Computed values

Calculations on NaGaBr2Cl2 (Cmcm) with r2SCAN yield an ε_∞ (r2SCAN) of 2.73.